Formula	Space group	Case	Functional	Remark	Result
PdBiSe	P213	neutral H interstitial, 24-atom cell	HSE06 hybrid DFT	-	N(E) within ~0.4 eV of E_F 0.308 states/eV per atom
Sr3CaAl8	Cm	-	rev-vdW-DF2	-	N(E) within ~0.4 eV of E_F 0.494 states/eV per atom
TaSn2S4Se2	P-3m1	-	HSE06+D3(BJ)	-	N(E) within ~0.4 eV of E_F 0.188 states/eV per atom
Hf2Au2In	P42/mnm	Sn substituting for In, 1 in 8	HISS	-	N(E) within ~0.4 eV of E_F 0.406 states/eV per atom
ScSn3	P63/mmc	-	r2SCAN meta-GGA	-	N(E) within ~0.4 eV of E_F 0.563 states/eV per atom
NbCo4Ni	F-43m	neutral Nb vacancy, 24-atom cell	DFT (PBEsol)	-	N(E) within ~0.4 eV of E_F 1.415 states/eV per atom; spin polarisation near the Fermi level -58.91 %; net spin magnetisation per cell 22.26 μ_B; maximum site-projected spin moment 1.435 μ_B
Y4AlSe2	Cmcm	-	HISS	-	N(E) within ~0.4 eV of E_F 0.530 states/eV per atom
Co2Pt2NiAl5	Amm2	-	HSE12	-	N(E) within ~0.4 eV of E_F 0.193 states/eV per atom; spin polarisation near the Fermi level 6.24 %; maximum site-projected spin moment 1.533 μ_B
RhAgTe4	P2/m	Sb substituting for Ag, 1 in 4	HISS	-	N(E) within ~0.4 eV of E_F 0.272 states/eV per atom
YRh6Si4	P-6m2	Fe_{Rh} defect (4-fold site), 1 of 18 replaced	optB88-vdW	-	N(E) within ~0.4 eV of E_F 0.434 states/eV per atom
MnCr2GeSe6	R3	neutral Cr interstitial, 30-atom cell	optPBE-vdW	-	N(E) within ~0.4 eV of E_F 0.366 states/eV per atom; spin polarisation near the Fermi level 45.70 %; net spin magnetisation per cell 32.49 μ_B; maximum site-projected spin moment 3.964 μ_B
MgYSn2	I-42m	neutral Mg interstitial, 32-atom cell	DFT (PBEsol)	-	N(E) within ~0.4 eV of E_F 0.311 states/eV per atom
SnSi3CGe3	Pmm2	Al_{Si} defect (next to 2 C), x_Al = 16.7%	OFR2	-	N(E) within ~0.4 eV of E_F 0.149 states/eV per atom
Co2FeAl	Fm-3m	Sn_{Fe} defect, 1 of 8 replaced	r2SCAN+rVV10	-	N(E) within ~0.4 eV of E_F 0.366 states/eV per atom; spin polarisation near the Fermi level 8.31 %; net spin magnetisation per cell 36.15 μ_B; maximum site-projected spin moment 2.971 μ_B
In4NAs2Sb	R3m	neutral V_{In} defect (next to 1 As and 3 Sb), supercell of 32 atoms	DFT-LDA	-	N(E) within ~0.4 eV of E_F 0.281 states/eV per atom
Y7Ga3N2	P2/m	Cd_{Ga} defect (16-fold site), 1 of 6 replaced	r2SCAN meta-GGA	-	N(E) within ~0.4 eV of E_F 0.473 states/eV per atom
Sc8As3Te4S	R-3m	neutral V_{Sc} defect (next to 3 As and 3 Te), supercell of 32 atoms	optB88-vdW	-	N(E) within ~0.4 eV of E_F 0.446 states/eV per atom
Y3Sb2S	P-3m1	Sn_{Sb} defect, 1 of 8 replaced	DFT-LDA	-	N(E) within ~0.4 eV of E_F 0.295 states/eV per atom
NbW3S6Se2	Imm2	-	r2SCAN+D3(BJ)	doubtful	N(E) within ~0.4 eV of E_F 0.253 states/eV per atom
La3CdO4	Pm-3m	-	LAK	-	N(E) within ~0.4 eV of E_F 0.376 states/eV per atom
La2CuO4	Cmce	Sc_{La} defect, 1 of 8 replaced	DFT-LDA	-	N(E) within ~0.4 eV of E_F 0.165 states/eV per atom
B3NPAs	Cm	neutral B vacancy (next to 2 N), 24-atom cell	HSE06 hybrid DFT	-	N(E) within ~0.4 eV of E_F 0.122 states/eV per atom
Ag10Au2AlSn3	P4mm	middle dopant pair	DFT (PBEsol)	doubtful	N(E) within ~0.4 eV of E_F 0.277 states/eV per atom
Au3Cu5	Cmmm	-	r2SCAN+SOC	-	N(E) within ~0.4 eV of E_F 0.271 states/eV per atom